compound & space group & case & functional & third-order anharmonic force in classically sampled thermal configurations as a percent of the harmonic force & percentage of the inverse lifetime of heat-carrying phonons due to four-phonon collisions & off-diagonal contribution to lattice thermal conductivity in percent \\
\hline
tetragonal uranium oxide tribromide & P42/mnm & 300 K & r2SCAN+rVV10 & 19 & 16 & 5 \\
rhombohedral BaSrTe2 & R-3m & 300 K & r2SCAN+rVV10 & 20 & 16 & 1 \\
trigonal InCrVF6 & P312 & 300 K & r2SCAN+U & 20 & 28 & 15 \\
tetragonal germanium disulphide & P42/nmc & 600 K & r2SCAN+rVV10 & 22 & 16 & 2 \\